DFT results

Q: What does HSE06 on r2SCAN geometries give for a Ga atom (bonded to 5 O at 1.92 to 1.98 Å) in a-InGaZnO4 obtained at a quenching rate of 270 K ps⁻¹ (defect-free, melt-quenched sample 7) (remark: such values missed their lab check; a learned potential made the glass)?
A: The ⁷¹Ga C_Q is 13.7 MHz.